Compound	Space group	Case	Theory	Result
diamond cubic elemental silicon	#227	(In_Si + In_Si) complex, charge -1, spin 1/2, about D3d symmetry, nucleus: Si with 4 Si at 2.34 to 2.36 Å, 7.55 Å from the atom with the most spin, mean of 6 alike	DD-PBE0 on HSE06 geometries	spin-up minus spin-down electron count in the atom's Voronoi cell 0.007 electrons
3C-carborundum	#216	(O_C + V_C) complex, 3C polytype, charge +1, spin 1/2, about Cs symmetry, nucleus: Si with 4 C at 1.88 to 1.89 Å, 3.05 Å from the atom with the most spin, mean of 2 alike	HSE06	spin-up minus spin-down electron count in the atom's Voronoi cell 0.014 electrons; integrated s spin density inside the atomic PAW sphere 0.002 electrons; p-orbital spin population in the atom's PAW sphere 0.006 electrons; d-orbital spin population in the atom's PAW sphere 0.003 electrons